Calculated properties

formula  case  theory  remark  ∂E^f/∂ε_biax, (001) plane, tensile ε > 0, q = -1, EF = VBM [meV/%]  rate of change of the formation energy with uniaxial-stress tensile strain along [100], q = -1, Fermi energy at the valence band edge, lowest value over orientations [meV/%]  max ∂E_form/∂ε for [100] uniaxial stress, tension positive, maximum taken over orientations, charge state q = -1, εF = VBM [meV/%]
low quartz (SiO2)  (Al(Si) + N(O)) complex, ground-state configuration in each charge state  DD-r2SCAN  the pair may not be bound; the supercell may bias an open shell's anisotropy; not checked against measurements  -62  -44  -8